DFT results

Formula & Symmetry & Case & observed & Method & Remark & Result \\
\hline
Fe-Ni-Al compound FeNiAl5 & Cmcm, no. 63 & - & - & r2SCAN & - & mean atomic volume 13.6 Å³/atom \\
Bi2Pb2SSe4 & P-3m1, no. 164 & - & - & HSE06+D3 & - & formation enthalpy -0.50 eV atom⁻¹ \\
Zr3GeO8 & I-42m & - & - & an optimally tuned hybrid with spin-orbit coupling & - & theoretical bandgap energy 6.25 eV \\
cesium lanthanum cadmium telluride (CsLaCdTe3) & Cmcm, no. 63 & - & density 5.404 g/cm³ (orthorhombic, calculated from X-ray cell) & r2SCAN+rVV10 & - & mass density 5.40 g cm⁻³; energy relative to competing phases -20 meV atom⁻¹; E_coh 3.68 eV atom⁻¹ \\
bavsiite (BaO7Si2V) & - & - & - & Meep, on r2SCAN+U with the gap of HSE06 & - & WGP ER (λ = 365 nm) 0.0 dB; wire-grid polarizer transmittance at 365 nm 96 % \\
copper magnesium gallium telluride (CuMg2GaTe4) & I-42m, no. 121 & - & - & strained cells' levels (r2SCAN, without spin-orbit coupling) & - & valence-band deformation potential 0.9 eV \\
AsIn3SSe2 & Pmn21, no. 31 & (110) surface & - & r2SCAN+rVV10 & - & ionization potential 6.09 eV \\
lanthanum rhodium selenide (La3RhSe2) & I4/mmm, no. 139 & - & - & r2SCAN & - & mass density 6.64 g cm⁻³; energy relative to competing phases 40 meV atom⁻¹; E_coh 5.45 eV atom⁻¹; density of states at the Fermi energy 0.66 per eV per atom \\
sodium lanthanum oxide (Na3LaO3) & Pm-3m, no. 221 & - & - & r2SCANh & - & mean atomic volume 16.4 Å³/atom \\
Ta-Al compound Ta3Al & Pm-3n, no. 223 & - & - & r2SCAN & - & mass density 13.61 g cm⁻³; energy relative to competing phases 76 meV atom⁻¹; E_coh 7.02 eV atom⁻¹; density of states at the Fermi energy 1.35 per eV per atom \\
BRbS2 & R-3c, no. 167 & - & - & r2SCAN & - & mass density 2.41 g cm⁻³; energy relative to competing phases -43 meV atom⁻¹; E_coh 4.24 eV atom⁻¹ \\
titanium molybdenum selenide (Ti4MoSe4) & I4/m, no. 87 & - & - & r2SCAN, for the best-conducting or the mean polarisation & above a zero of ε1 at 0.27 eV that is too damped to count & E_pl of the lowest plasmon mode (best-conducting or average polarization) 21.43 eV \\
Ag25Bi3O18 & P-3 & - & - & r2SCAN+rVV10 & - & bulk elastic modulus 91 GPa \\
lanthanum zirconate pyrochlore & - & - & thermal conductivity 1.5 W/(m K), thermal conductivity 1.6 W/(m K) (pyrochlore, approximate) & r2SCAN & - & κ_ph,a (300 K, r2SCAN BTE) 2.44 W/mK; r2SCAN lattice thermal conductivity κ_L in the b direction at 300 K from the phonon Boltzmann equation 2.44 W/mK; lattice contribution to the c-axis thermal conductivity at 300 K from Boltzmann transport theory at the r2SCAN level 2.44 W/mK; r2SCAN BTE mean free path Λ_50 at 50% thermal conductivity accumulation at 300 K 26.1 nm; Tr(κ_L)/3 of the isotopically pure material at 300 K (BTE, r2SCAN functional) 2.44 W/mK; four-phonon scattering fraction for heat-carrying modes at 300 K from the Boltzmann transport equation with r2SCAN 15.3 % \\
ruthenium tantalum oxide (RuTaO4) & C2/m, no. 12 & - & - & r2SCAN & - & shear modulus G 83 GPa; Young's modulus E 223 GPa \\
La11Ru4Cd9 & Cmmm & (100) surface & - & r2SCAN & - & work function φ 2.66 eV \\